| crystal | system | functional | remark | potential energy (relative to the slab at rest and the projectile far away) [eV] |
|---|---|---|---|---|
| a-SiO2 surface with 4.1 Si-CH3 moieties per nm² | one impact of a neutral 25 eV H atom, incident along the normal, aimed at a point 0.1 Å from the highest Si atom, on a line that passes 1.28 Å from H 1.7 Å above the top and 1.40 Å from C 0.8 Å above the top, slab at 0 K, at the moment of the greatest force on the projectile | r2SCAN+rVV10 on r2SCAN geometries | not checked against measurements; the pseudopotentials make the closest collision's repulsion too low; one trajectory, not a mean; a learned potential made the glass | 23.43 |